Computed values

HSEsol gives the rhombohedral V₄Cr (10-11) surface in R-3m, #166 (6.9 Å film) a density of electronic states g(E) within roughly 0.2 eV on either side of the Fermi level of 0.803 states/eV per atom.

r²SCAN gives the (100) surface of La2ScTe2S2 in I4/mmm (7.2 Å film) a WF of 3.09 eV.

r²SCAN gives a neutral vacant fluorine site (Va(F)) (next to 2 Cu) in triclinic CuHgF₅ in P-1, #2 (28-atom cell, from the pure elements) (remark: doubtful: it includes the strain energy of another functional's geometry) a ΔE_f of 2.16 eV.

r²SCAN gives the tetragonal HfNi₈ (1 1 0) surface in I4/mmm, #139 (10.7 Å film) (remark: doubtful) a WF of 4.65 eV.

r²SCAN gives orthorhombic RuSn₃Pb₅ in Amm2, #38 a ΔH_f of 0.08 eV per atom.

LDA gives orthorhombic PbCdSnTe₃ in Imm2, #44 a density of electronic states g(E) within roughly 0.2 eV on either side of the Fermi level of 0.185 states/eV per atom.

HSE gives a neutral Cu interstitial in La3CoGaS7 in P63 (24-atom cell) a largest atomic shift in the host crystal of 0.381 Å.

LDA gives rhombohedral Sr₄Zn₃HgO₈ in R-3m, #166 a conduction-band effective mass of 0.51 m0.

r2SCAN+D3(BJ) predicts that a neutral selenium antisite on the tungsten site (Se(W)) (site 2 of 2) in monoclinic TaW₂MoSe₈ in Cm, #8 (24-atom cell) has a density of electronic states g(E) within roughly 0.4 eV on either side of the Fermi level of 0.204 states/eV per atom.

r²SCAN gives the trigonal Au₂ZnGa₂ (0001) surface in P-3m1, #164 (5.3 Å film) a surface energy γ of 0.56 J/m².

HSE predicts that a neutral vacant tin site (Va(Sn)) (site 1 of 2) in monoclinic CuGaSn₃O₈ in Cm, #8 (26-atom cell, from the pure elements) (remark: doubtful: it includes the strain energy of another functional's geometry) has a ΔE_f of 6.57 eV.

rMS-RPBEl predicts that a tin dopant on an indium site (Sn(In)) in cubic Sr₆In₂NF in Fm-3m, #225 (1 in 8) (remark: doubtful: it includes the strain energy of another functional's geometry) has a ΔE_sub of -0.93 eV.

HSE12s predicts that a slab model of the (100) surface of K₂CdSiTe₄ (about 13 Å thick (on the ordered crystal's own axes), with S for the outermost Te) has a computed minimum direct band gap of 2.432 eV.

HSE predicts that trigonal HfTaNbN₃ in P3m1, #156 has a density of electronic states g(E) within roughly 0.4 eV on either side of the Fermi level of 0.213 states/eV per atom.

r²SCAN gives a molybdenum dopant on a niobium site (Mo(Nb)) in hexagonal Nb₃S₄ in P6₃/m, #176 (1 in 12) a length of lattice vector a of 9.675 Å, a unit cell dimension c of 3.368 Å, a mean dopant–neighbour distance over the 8 closest atoms of 2.580 Å and a change in average atomic volume of -0.334 %.

mBEEF gives monoclinic FeAl₂Cd₄ in C2/m, #12 (remark: doubtful: it includes the strain energy of another functional's geometry) an excess enthalpy over a mechanical mixture of Cmcm FeAl₆ and Cmcm FeCd₆ of 97.20 meV per atom.

HSE03 predicts that a germanium dopant on an indium site (Ge(In)) in rhombohedral Ni₃InSnS₂ in R-3m, #166 (1 in 4) has a density of electronic states g(E) within roughly 0.4 eV on either side of the Fermi level of 0.311 states/eV per atom.

HSE gives a neutral vacant phosphorus site (Va(P)) (site 1 of 2) in orthorhombic Al₄NP₂As in Pmm2, #25 (32-atom cell) (remark: doubtful: the moment doesn't fit the electron count, so bands are partly filled on this k-mesh) a computed width of the largest electronic gap close to E_F of 0.506 eV, a computed energy gap between occupied and unoccupied states of 0.000 eV, a total magnetic moment per cell of 0.500 μB and a largest single-site spin moment (m_max) of 0.046 μB.

LDA predicts that a neutral vacant tantalum site (Va(Ta)) (next to 5 Se and 1 Te) in triclinic Ta₂Mo₂Se₅Te₃ in P1, #1 (24-atom cell, from the pure elements) (remark: doubtful: it includes the strain energy of another functional's geometry) has a ΔE_f of 3.46 eV.

r²SCAN predicts that a neutral vacant gallium site (Va(Ga)) (site 2 of 2) in tetragonal MgRh₄ZnGa₂ in P4/mmm, #123 (32-atom cell) has a density of electronic states g(E) within roughly 0.4 eV on either side of the Fermi level of 0.430 states/eV per atom.

r²SCAN gives a neutral Zn vacancy in CdZn2Se3 in I-4m2 (30-atom cell) a computed width of the largest electronic gap close to E_F of 1.558 eV and a computed energy gap between occupied and unoccupied states of 0.000 eV.

WC gives a neutral Rb interstitial in Rb2NiBr4Cl2 in I4/mmm (36-atom cell, from the pure elements) (remark: doubtful: it includes the strain energy of another functional's geometry) a ΔE_f of -2.40 eV.

r²SCAN predicts that the (11-20) surface of Ru5Ni2 in R-3m (5.3 Å film) has a WF of 4.56 eV.

HSE gives the CsCl-type CaPd (1 1 0) surface (9.8 Å film) (remark: doubtful: it includes the strain energy of another functional's geometry) a surface energy γ of 0.71 J/m².

GGA-PBEsol predicts that Y2Sc2AlN5 in C2/m (remark: without LO-TO splitting) has a highest-frequency Γ mode without LO–TO splitting of 614 1/cm.

GGA-PBEsol gives a calcium dopant on a platinum site (Ca(Pt)) in L12 PtNi₃ in Pm-3m, #221 (1 in 8) a ΔE_sub of 1.37 eV.

r²SCAN predicts that the cubic LaO (0 0 1) surface in I-43m, #217 (11.1 Å film) has a surface energy γ of 0.61 J/m².

r2SCAN+SOC predicts that a neutral palladium antisite on the silver site (Pd(Ag)) in monoclinic PdAgF₄ in P2₁/c, #14 (24-atom cell, from the pure elements) (remark: doubtful: it includes the strain energy of another functional's geometry) has a ΔE_f of 0.73 eV.

HSE gives V substituting for Al in Al2O3 in Pbcn (6.25% V) a length of lattice vector a of 7.027 Å, a b-axis length of 4.811 Å, a unit cell dimension c of 4.951 Å, a mean dopant–neighbour distance over the 6 closest atoms of 2.001 Å and a change in average atomic volume of 1.161 %.

HSE predicts that the orthorhombic MgZr₃Pt₂PdIn₂ (0 1 0) surface in Amm2, #38 (6.5 Å film) has a WF of 4.03 eV.

r2SCAN+rVV10 predicts that a lead dopant on an aluminum site (Pb(Al)) (next to 3 Ag, 6 Al and 3 Cu) in rhombohedral Ag₂CuAl₄ in R3m, #160 (1 in 16) (remark: doubtful: it includes the strain energy of another functional's geometry) has a ΔE_sub of 1.33 eV.

GGA-PBEsol predicts that Sn4Hf3ZrS12 in Pm has a ΔH_f of -1.17 eV per atom.